Calculations on orthorhombic CSn₂Pb (Pmn2₁) with rev-vdW-DF2 yield a theoretical energy band gap of 0.00 eV.